First-principles data

| Crystal | Case | Method | Remark | Greatest recoil energy of any of the slab's O atoms [eV] | Greatest recoil energy of any of the slab's Hf atoms [eV] |
|---|---|---|---|---|---|
| pristine monoclinic HfO2(-111) | one impact of a neutral 15 eV Ar atom, incident along the normal, on a line that passes 0.80 Å from O 1.2 Å below the top and 1.59 Å from Hf 1.2 Å below the top, slab at 0 K | r2SCAN molecular dynamics | the total energy wasn't well conserved; one trajectory, not a mean | 4.10 | 2.04 |